Ge2Si [I-4m2] by PBEsol (remark: without LO-TO splitting) => maximum zone-center phonon frequency (no LO-TO splitting) 398 cm^-1